Calculated properties

Calculations on Ti2N2ClBr (space group Pmm2) with PBE+D3(BJ) yield a maximum first-shell N–neighbour separation r_max of 2.002 angstrom.